Calculated properties

hexagonal Mn3N (P6322, No. 182) by OFR2 (remark: not the ground state) → total magnetic moment per atom 0.99 Bohr magnetons per atom
tetragonal AuTa (P4/mmm, No. 123) by MS2 → average DOS within approximately ±0.2 eV of the Fermi level 0.669 states/eV per atom, Fermi-surface average of vF 6.303 10⁵ m/s
VAu3Cu2 (P4/mmm) by LDA (remark: not the ground state; doubtful) → computed band-gap energy 0.00 eV
triclinic Au2Hg2S5Sc2Te (P1, No. 1) by r2SCAN → lowest optical phonon frequency at Γ (imaginary shown as negative) 17.21 cm^-1
rhombohedral BeS2Zn (R3m, No. 160), +0.8% biaxial strain parallel to (0001) by MS2 → E_strained − E_unstrained 0.950 meV per atom, average in-plane stress (tensile positive) 1.461 GPa
rhombohedral Cu2GaSr (R-3m, No. 166) by PBEsol → phonon-limited basal-plane resistivity at 300 K 9.854 μΩ-cm, c-axis resistivity due to electron-phonon scattering at 300 K 64.10 μΩ-cm, electron-phonon coupling strength λ 0.422, mean free path of electrons at 300 K 8.810 nm
orthorhombic CoCuInNi (Pmmm, No. 47) by r2SCAN → volume 13.3 Å3/atom
tetragonal HfPt2Zr3 (P4mm, No. 99) by MS-B86bl → volume 19.6 Å3/atom
hexagonal CuLaO2 (P63/mmc, No. 194), (0001) biaxial strain, ε∥ = +1%, ε⊥ = 0 by PBEsol+D3(BJ) → computed min. direct gap 2.402 eV
Cs4TlCl5 (I4) by PBEsol → formation enthalpy -1.81 eV atom⁻¹
Th3S3H3IBr2 (Cm) by r2SCAN+D3(BJ) → lowest optical phonon frequency at Γ (imaginary shown as negative) 61.50 cm^-1
tetragonal AsKLi2S4 (I-42m, No. 121) by PBEsol → formation enthalpy -0.88 eV atom⁻¹
cubic AlTiZr2 (Fm-3m, No. 225) by EAM (force field) → lowest optical phonon frequency at Γ (imaginary shown as negative) 146.7 cm^-1
rhombohedral MgTe2Zn (R3m, No. 160) by revM06 → volume 30.9 Å3/atom
TeSe2 (Cmmm) by r2SCAN → average DOS within approximately ±0.2 eV of the Fermi level 0.611 states/eV per atom, Fermi-surface average of vF 4.168 10⁵ m/s
CdZn3Se3Te (P3m1), +1.5% uniaxial strain along [11-20] by optPBE-vdW → E_strained − E_unstrained 0.748 meV per atom, σ (uniaxial, tension positive) 0.688 GPa